Relaxed structures from a DFT study of Hf(NEtMe)4 adsorbed on bare Ta(110)

They can include metastable forms and reference structures, such as a clean host or a free molecule. Learned potentials proposed many of the starting structures, and made any amorphous part.

A slab (C12H32HfN4Ta64), relaxed in r2SCAN+rVV10 with the first 32 atoms held:
113
Lattice="11.4097 0 0 -3.8032 10.7572 0 0 0 31" pbc="T T F"
Ta 0.951 1.345 5
Ta 3.803 1.345 5
Ta 6.656 1.345 5
Ta 9.508 1.345 5
Ta 0 4.034 5
Ta 2.852 4.034 5
Ta 5.705 4.034 5
Ta 8.557 4.034 5
Ta -0.951 6.723 5
Ta 1.902 6.723 5
Ta 4.754 6.723 5
Ta 7.606 6.723 5
Ta -1.902 9.412 5
Ta 0.951 9.412 5
Ta 3.803 9.412 5
Ta 6.656 9.412 5
Ta 0 0 7.329
Ta 2.852 0 7.329
Ta 5.705 0 7.329
Ta 8.557 0 7.329
Ta -0.951 2.689 7.329
Ta 1.902 2.689 7.329
Ta 4.754 2.689 7.329
Ta 7.606 2.689 7.329
Ta -1.902 5.379 7.329
Ta 0.951 5.379 7.329
Ta 3.803 5.379 7.329
Ta 6.656 5.379 7.329
Ta -2.852 8.068 7.329
Ta 0 8.068 7.329
Ta 2.852 8.068 7.329
Ta 5.705 8.068 7.329
Ta 0.965 1.349 9.628
Ta 0.001 4.031 9.619
Ta 2.86 4.026 9.636
Ta 5.711 4.036 9.642
Ta 8.562 4.036 9.619
Ta -0.954 6.717 9.622
Ta 4.741 6.728 9.64
Ta 7.592 6.731 9.638
Ta -1.902 9.408 9.64
Ta 6.646 9.422 9.638
Ta 3.819 1.343 9.695
Ta 6.663 1.332 9.669
Ta 9.495 1.334 9.675
Ta 1.908 6.734 9.67
Ta 0.964 9.405 9.668
Ta 3.794 9.417 9.705
Ta 0.035 0.007 11.836
Ta -0.942 2.709 11.846
Ta 7.659 2.659 11.831
Ta 0.931 5.363 11.836
Ta 0.006 8.046 11.841
Ta 5.719 8.059 11.825
Ta 1.889 2.708 11.889
Ta 4.737 2.817 11.944
Ta 3.821 5.355 11.862
Ta 6.687 5.354 11.886
Ta 9.503 5.376 11.88
Ta -2.817 8.042 11.88
Ta -1.064 10.753 11.904
Ta 1.912 10.731 12.02
Ta 2.873 8.094 12.183
Ta 4.741 10.693 12.221
H 2.952 0.557 14.132
H 6.005 2.331 14.061
H 4.206 2.364 14.104
N 5.079 0.451 14.259
H 0.601 7.722 14.436
H 6.127 9.023 14.382
H -0.188 9.671 14.43
N 8.772 0.013 14.468
N 2.733 7.779 14.463
H 0.138 0.214 14.558
C 5.121 1.891 14.558
H 3.738 5.925 14.553
H 1.38 6.15 14.618
H 7.999 1.967 14.714
H 4.775 7.328 14.681
Hf 2.993 9.931 14.716
C -0.05 10.729 14.659
H 9.747 1.888 14.775
C 1.448 7.209 14.907
C 3.819 6.925 15.019
C 8.835 1.358 15.073
C 5.962 9.841 15.091
C 7.31 10.454 15.425
H 3.535 0.128 15.721
H -3.408 9.657 15.709
C 5.132 2.315 16.019
H 1.313 7.27 15.993
H 5.54 9.391 16.001
H 5.256 3.399 16.069
H 11.055 0.416 16.244
H 8.782 1.322 16.166
H 5.957 1.838 16.549
H 4.199 2.064 16.526
C 3.839 6.753 16.534
H 1.136 9.376 16.479
H 4.749 6.215 16.81
N 3.093 10.123 16.797
H 2.991 6.172 16.9
H 3.847 7.72 17.04
C 1.793 9.704 17.295
H 5.013 10.488 17.523
H 1.246 10.505 17.813
C 3.995 10.384 17.904
H 1.874 8.849 17.985
H 7.547 1.774 18.139
H 4.01 9.508 18.575
C 7.47 0.865 18.738
H 6.464 0.82 19.157
H 8.171 0.95 19.571

A slab (C12H32HfN4Ta64), relaxed in r2SCAN+rVV10 with the first 32 atoms held:
113
Lattice="11.4097 0 0 -3.8032 10.7572 0 0 0 31" pbc="T T F"
Ta 0.951 1.345 5
Ta 3.803 1.345 5
Ta 6.656 1.345 5
Ta 9.508 1.345 5
Ta 0 4.034 5
Ta 2.852 4.034 5
Ta 5.705 4.034 5
Ta 8.557 4.034 5
Ta -0.951 6.723 5
Ta 1.902 6.723 5
Ta 4.754 6.723 5
Ta 7.606 6.723 5
Ta -1.902 9.412 5
Ta 0.951 9.412 5
Ta 3.803 9.412 5
Ta 6.656 9.412 5
Ta 0 0 7.329
Ta 2.852 0 7.329
Ta 5.705 0 7.329
Ta 8.557 0 7.329
Ta -0.951 2.689 7.329
Ta 1.902 2.689 7.329
Ta 4.754 2.689 7.329
Ta 7.606 2.689 7.329
Ta -1.902 5.379 7.329
Ta 0.951 5.379 7.329
Ta 3.803 5.379 7.329
Ta 6.656 5.379 7.329
Ta -2.852 8.068 7.329
Ta 0 8.068 7.329
Ta 2.852 8.068 7.329
Ta 5.705 8.068 7.329
Ta 0.964 1.345 9.629
Ta -0.001 4.031 9.616
Ta 2.857 4.027 9.634
Ta 5.711 4.036 9.643
Ta 8.562 4.037 9.618
Ta -0.955 6.718 9.623
Ta 4.741 6.73 9.637
Ta 7.593 6.732 9.639
Ta -1.9 9.409 9.646
Ta 6.648 9.42 9.64
Ta 3.816 1.34 9.693
Ta 6.666 1.332 9.663
Ta 9.499 1.332 9.675
Ta 1.905 6.737 9.668
Ta 0.965 9.407 9.672
Ta 3.796 9.419 9.709
Ta -0.942 2.709 11.838
Ta 7.648 2.662 11.829
Ta 0.932 5.356 11.829
Ta 0.005 8.043 11.847
Ta 5.705 8.062 11.835
Ta -3.765 10.753 11.847
Ta 2.747 0 11.918
Ta 1.889 2.697 11.885
Ta 4.726 2.815 11.926
Ta 3.821 5.361 11.852
Ta 6.682 5.357 11.887
Ta 9.499 5.375 11.878
Ta -2.818 8.036 11.883
Ta 1.925 10.753 12.018
Ta 2.872 8.095 12.187
Ta 4.762 10.702 12.223
H 2.984 0.545 14.154
H 4.256 2.393 14.172
H 0.608 7.681 14.158
N 5.091 0.437 14.27
H 6.054 2.333 14.259
H -0.144 9.656 14.315
N 2.7 7.821 14.443
H -3.597 10.737 14.385
N 8.805 0.071 14.482
C 5.135 1.858 14.618
H 1.417 5.331 14.587
H 5.969 8.973 14.643
H 9.877 1.902 14.692
H 8.133 2.076 14.705
H 3.683 5.943 14.74
Hf 3.017 9.945 14.697
C -0.036 10.684 14.675
H 4.732 7.343 14.757
C 8.95 1.429 15.038
C 1.343 7.471 14.956
C 3.75 6.989 15.069
C 5.948 9.918 15.193
C 7.374 10.413 15.341
C 1.129 6.031 15.382
H 0.068 5.877 15.584
H 5.052 2.058 15.693
H 7.99 9.59 15.706
H 1.068 8.137 15.789
H -0.147 0.493 16.036
H 8.962 1.413 16.135
H 3.698 7.009 16.162
H 5.549 9.717 16.2
C -0.373 10.734 16.161
H 1.696 5.772 16.278
H -1.324 10.228 16.326
H 3.326 1 16.527
H 6.808 1.198 16.598
H 0.4 10.228 16.743
N 2.896 9.849 16.785
C 6.759 0.422 17.369
H 2.387 7.917 17.389
C 2.745 8.851 17.828
H 5.864 0.637 17.975
H 7.637 0.576 18.013
H 4.798 8.169 17.957
H 1.958 9.173 18.532
C 4.022 8.562 18.616
H 4.411 9.461 19.097
H 3.832 7.824 19.399

A slab (C12H32HfN4Ta64), relaxed in r2SCAN+rVV10 with the first 32 atoms held:
113
Lattice="11.4097 0 0 -3.8032 10.7572 0 0 0 31" pbc="T T F"
Ta 0.951 1.345 5
Ta 3.803 1.345 5
Ta 6.656 1.345 5
Ta 9.508 1.345 5
Ta 0 4.034 5
Ta 2.852 4.034 5
Ta 5.705 4.034 5
Ta 8.557 4.034 5
Ta -0.951 6.723 5
Ta 1.902 6.723 5
Ta 4.754 6.723 5
Ta 7.606 6.723 5
Ta -1.902 9.412 5
Ta 0.951 9.412 5
Ta 3.803 9.412 5
Ta 6.656 9.412 5
Ta 0 0 7.329
Ta 2.852 0 7.329
Ta 5.705 0 7.329
Ta 8.557 0 7.329
Ta -0.951 2.689 7.329
Ta 1.902 2.689 7.329
Ta 4.754 2.689 7.329
Ta 7.606 2.689 7.329
Ta -1.902 5.379 7.329
Ta 0.951 5.379 7.329
Ta 3.803 5.379 7.329
Ta 6.656 5.379 7.329
Ta -2.852 8.068 7.329
Ta 0 8.068 7.329
Ta 2.852 8.068 7.329
Ta 5.705 8.068 7.329
Ta 3.803 1.342 9.624
Ta 0.944 1.353 9.637
Ta 9.497 1.352 9.642
Ta -0.007 4.045 9.637
Ta 2.857 4.035 9.643
Ta 1.912 6.727 9.626
Ta -1.898 9.409 9.623
Ta 0.945 9.407 9.616
Ta 3.807 9.402 9.636
Ta 6.667 9.404 9.641
Ta 6.661 1.363 9.672
Ta 5.722 4.037 9.68
Ta 8.55 4.046 9.688
Ta -0.966 6.712 9.681
Ta 4.765 6.715 9.686
Ta 7.607 6.705 9.669
Ta -0.902 2.665 11.825
Ta 4.758 2.689 11.843
Ta 0.989 5.385 11.838
Ta -2.828 8.012 11.839
Ta 1.874 10.731 11.828
Ta 1.953 2.666 11.881
Ta 3.697 5.382 11.929
Ta 0.009 8.089 11.853
Ta 2.814 8.081 11.887
Ta 5.674 8.178 11.9
Ta -3.756 10.721 11.882
Ta 4.785 10.733 11.853
Ta -0.956 10.753 11.874
Ta 7.648 2.73 12.107
Ta 6.656 5.411 12.108
Ta 9.494 5.296 12.22
H 5.801 8.647 14.14
H 3.968 5.852 14.202
H -0.573 3.426 14.299
H 8.473 0.33 14.392
H 6.135 0.639 14.437
N 7.545 2.229 14.376
H 5.412 2.254 14.377
H 4.564 4.173 14.355
N 6.093 5.651 14.4
N -1.614 5.249 14.463
H 9.568 1.692 14.566
H -2.072 7.302 14.622
Hf 7.82 4.366 14.708
H 1.183 5.197 14.651
C 4.734 5.199 14.692
C 6.246 1.678 14.794
C 8.598 1.316 14.891
H -0.389 6.936 14.903
H 4.432 7.829 14.963
C 5.496 8.059 15.029
C -0.711 4.212 15.054
C -1.405 6.572 15.085
H 7.411 7.136 15.1
C 6.369 6.841 15.249
C 0.668 4.685 15.474
H 1.271 3.814 15.739
H 4.491 5.256 15.763
H 6.124 1.66 15.883
H -1.195 3.732 15.921
H 5.639 8.76 15.857
H -1.594 6.562 16.166
H 0.637 5.361 16.331
H 6.268 6.531 16.298
C 8.617 1.079 16.398
H 5.885 3.678 16.531
H 7.764 0.493 16.743
H 9.523 0.523 16.651
N 7.839 4.444 16.799
H 8.634 2.028 16.939
C 6.568 3.981 17.331
H -1.658 4.915 17.481
H 6.035 4.749 17.91
C 8.74 4.802 17.878
H 8.335 6.933 17.928
H 6.694 3.104 17.988
H 8.792 3.975 18.609
C 8.365 6.086 18.618
H 7.388 6.008 19.098
H 9.098 6.306 19.397

The free adsorbate (C12H32HfN4), relaxed in r2SCAN+rVV10:
49
C12H32HfN4
Hf -0.121 -0.081 -0.18
C -2.254 3.364 -1.163
C -1.539 2.208 -1.858
N -1.586 0.956 -1.127
C -2.904 0.351 -1.072
H -3.321 3.167 -1.05
H -1.834 3.529 -0.169
H -2.148 4.285 -1.74
H -0.488 2.475 -2.008
H -1.971 2.068 -2.863
H -2.85 -0.64 -0.602
H -3.63 0.938 -0.493
H -3.322 0.201 -2.079
C 3.363 0.773 -2.398
C 2.928 0.16 -1.069
N 1.708 0.725 -0.527
C 1.846 2.089 -0.052
H 3.581 1.838 -2.298
H 2.574 0.656 -3.143
H 4.266 0.285 -2.77
H 2.771 -0.914 -1.207
H 3.747 0.271 -0.338
H 2.654 2.183 0.689
H 0.921 2.415 0.442
H 2.044 2.81 -0.856
C 1.041 0.751 3.703
C 0.692 -0.395 2.755
N -0.408 -0.115 1.848
C -1.679 0.047 2.522
H 0.217 0.978 4.381
H 1.274 1.654 3.136
H 1.909 0.493 4.313
H 1.582 -0.631 2.159
H 0.468 -1.298 3.35
H -2.488 0.14 1.793
H -1.72 0.943 3.156
H -1.909 -0.818 3.163
C -0.487 -3.87 0.762
C 0.514 -3.024 -0.022
N -0.092 -1.999 -0.857
C -0.738 -2.522 -2.042
H 0.028 -4.609 1.379
H -1.165 -4.406 0.097
H -1.082 -3.227 1.415
H 1.148 -3.678 -0.642
H 1.193 -2.54 0.693
H -1.576 -3.195 -1.815
H -0.029 -3.085 -2.667
H -1.133 -1.703 -2.648

A slab (C12H32HfN4Ta64), relaxed in rev-vdW-DF2 with the first 32 atoms held:
113
Lattice="11.4314 0 0 -3.8105 10.7776 0 0 0 31.0589" pbc="T T F"
Ta 0.953 1.348 5.009
Ta 3.81 1.348 5.009
Ta 6.669 1.348 5.009
Ta 9.526 1.348 5.009
Ta 0 4.042 5.009
Ta 2.857 4.042 5.009
Ta 5.716 4.042 5.009
Ta 8.573 4.042 5.009
Ta -0.953 6.736 5.009
Ta 1.906 6.736 5.009
Ta 4.763 6.736 5.009
Ta 7.621 6.736 5.009
Ta -1.906 9.43 5.009
Ta 0.953 9.43 5.009
Ta 3.81 9.43 5.009
Ta 6.669 9.43 5.009
Ta 0 0 7.343
Ta 2.857 0 7.343
Ta 5.716 0 7.343
Ta 8.573 0 7.343
Ta -0.953 2.694 7.343
Ta 1.906 2.694 7.343
Ta 4.763 2.694 7.343
Ta 7.621 2.694 7.343
Ta -1.906 5.389 7.343
Ta 0.953 5.389 7.343
Ta 3.81 5.389 7.343
Ta 6.669 5.389 7.343
Ta -2.857 8.083 7.343
Ta 0 8.083 7.343
Ta 2.857 8.083 7.343
Ta 5.716 8.083 7.343
Ta 0.965 1.351 9.648
Ta -0.002 4.04 9.637
Ta 8.577 4.04 9.641
Ta -0.954 6.731 9.641
Ta 3.826 1.339 9.701
Ta 6.676 1.325 9.694
Ta 9.51 1.333 9.693
Ta 2.863 4.033 9.655
Ta 5.72 4.039 9.663
Ta 4.749 6.746 9.664
Ta 7.607 6.744 9.66
Ta 1.913 6.753 9.688
Ta -1.903 9.429 9.659
Ta 0.974 9.427 9.692
Ta 3.8 9.438 9.719
Ta 6.654 9.44 9.661
Ta 0.033 0.01 11.855
Ta 2.758 0.01 11.91
Ta -0.95 2.709 11.864
Ta 1.887 2.71 11.918
Ta 7.655 2.661 11.856
Ta 4.722 2.795 11.926
Ta 0.939 5.379 11.852
Ta 3.827 5.361 11.877
Ta 6.699 5.363 11.902
Ta 9.524 5.385 11.897
Ta -2.825 8.062 11.896
Ta 0.007 8.071 11.857
Ta 5.74 8.065 11.858
Ta 1.917 10.758 12.081
Ta 2.88 8.117 12.199
Ta 4.75 10.715 12.234
H 4.36 2.382 14.149
H 2.995 0.541 14.227
N 5.126 0.414 14.347
H 6.147 2.26 14.327
H 6.183 9.014 14.371
H -0.16 9.65 14.433
H 3.793 5.893 14.533
H 0.652 7.712 14.501
N 2.792 7.763 14.491
N 5.026 10.773 14.503
H 0.211 0.165 14.573
H 1.433 6.124 14.633
H 4.847 7.3 14.646
C 5.194 1.849 14.702
H 8.116 1.981 14.723
C -0.017 10.7 14.728
H 9.872 1.852 14.79
Hf 3.046 9.921 14.766
C 1.51 7.184 14.95
C 3.892 6.897 15.012
C 8.937 1.349 15.097
C 6.025 9.826 15.103
C 7.385 10.423 15.443
H -3.361 9.608 15.723
H 3.581 0.014 15.809
H 1.397 7.219 16.048
H 5.608 9.354 16.015
H 8.884 1.331 16.199
C 5.023 2.232 16.172
H 11.148 0.363 16.275
H 5.2 3.314 16.273
H 4.008 2.028 16.543
C 3.958 6.703 16.527
H 1.133 9.299 16.637
H 5.749 1.696 16.797
H 4.874 6.14 16.766
H 3.107 6.127 16.917
N 3.103 10.073 16.867
H 4 7.668 17.052
C 1.832 9.624 17.427
H 5.059 10.47 17.514
C 4.051 10.357 17.938
H 1.302 10.412 17.997
H 1.968 8.756 18.106
H 7.583 1.735 18.162
H 4.105 9.48 18.622
C 7.554 0.825 18.779
H 6.567 0.768 19.258
H 8.303 0.932 19.578

A slab (C12H32HfN4Ta64), relaxed in vdW-DF2 with the first 32 atoms held:
113
Lattice="11.7143 0 0 -3.9048 11.0444 0 0 0 31.8277" pbc="T T F"
Ta 0.976 1.381 5.133
Ta 3.905 1.381 5.133
Ta 6.834 1.381 5.133
Ta 9.762 1.381 5.133
Ta 0 4.142 5.133
Ta 2.928 4.142 5.133
Ta 5.857 4.142 5.133
Ta 8.786 4.142 5.133
Ta -0.976 6.902 5.133
Ta 1.953 6.902 5.133
Ta 4.881 6.902 5.133
Ta 7.809 6.902 5.133
Ta -1.953 9.663 5.133
Ta 0.976 9.663 5.133
Ta 3.905 9.663 5.133
Ta 6.834 9.663 5.133
Ta 0 0 7.525
Ta 2.928 0 7.525
Ta 5.857 0 7.525
Ta 8.786 0 7.525
Ta -0.976 2.761 7.525
Ta 1.953 2.761 7.525
Ta 4.881 2.761 7.525
Ta 7.809 2.761 7.525
Ta -1.953 5.523 7.525
Ta 0.976 5.523 7.525
Ta 3.905 5.523 7.525
Ta 6.834 5.523 7.525
Ta -2.928 8.283 7.525
Ta 0 8.283 7.525
Ta 2.928 8.283 7.525
Ta 5.857 8.283 7.525
Ta 6.839 1.346 9.94
Ta 0.987 1.386 9.881
Ta 3.917 1.375 9.927
Ta 9.743 1.367 9.934
Ta -0.004 4.143 9.872
Ta 2.931 4.134 9.888
Ta 5.863 4.137 9.903
Ta 8.79 4.14 9.88
Ta -0.976 6.897 9.879
Ta 1.958 6.925 9.93
Ta 4.863 6.911 9.896
Ta 7.795 6.91 9.902
Ta -1.948 9.66 9.898
Ta 1.01 9.669 9.939
Ta 6.819 9.677 9.894
Ta 3.897 9.669 9.986
Ta 0.035 0.015 12.136
Ta 7.845 2.721 12.139
Ta 0.964 5.512 12.14
Ta 0.019 8.272 12.135
Ta 5.861 8.277 12.125
Ta 2.835 0.018 12.165
Ta -0.97 2.773 12.151
Ta 1.936 2.776 12.205
Ta 4.832 2.854 12.183
Ta 3.912 5.493 12.155
Ta 6.863 5.497 12.191
Ta 9.759 5.521 12.185
Ta -2.899 8.261 12.183
Ta 2.004 11.002 12.417
Ta 2.947 8.311 12.558
Ta 4.883 10.992 12.577
H 4.716 2.411 14.614
H 3.181 0.466 14.79
H 6.358 9.265 14.803
N 5.323 0.385 14.876
H 0.233 0.125 15.031
H 6.421 2.187 14.997
H 3.92 6.102 14.983
H 0.765 7.927 15.03
N 2.909 7.976 14.957
H -0.051 9.881 14.972
N 5.184 11.028 14.955
H 1.529 6.346 15.142
H 4.973 7.495 15.084
H 10.166 1.831 15.224
H 8.423 1.996 15.203
Hf 3.171 10.167 15.238
C 5.422 1.837 15.252
C 0.073 10.919 15.276
C 4.034 7.089 15.458
C 1.616 7.394 15.454
C 6.216 10.06 15.537
C 9.235 1.358 15.55
C 7.594 10.649 15.883
H -3.452 9.827 16.155
H 5.815 9.587 16.443
H -0.101 10.987 16.355
H 1.539 7.432 16.545
H 9.216 1.339 16.644
H 11.455 0.301 16.723
C 5.107 2.227 16.712
H 5.334 3.29 16.838
H 4.052 2.086 16.958
C 4.143 6.878 16.984
H 5.038 6.281 17.18
H 1.21 9.479 17.303
H 5.715 1.658 17.414
H 3.289 6.332 17.389
N 3.192 10.274 17.381
H 4.236 7.824 17.519
H 5.178 10.7 17.946
C 1.947 9.814 18.035
C 4.198 10.601 18.413
H 7.806 1.72 18.569
H 1.462 10.601 18.629
H 2.142 8.965 18.709
H 4.28 9.757 19.121
C 7.83 0.846 19.224
H 6.881 0.798 19.763
H 8.623 0.993 19.962
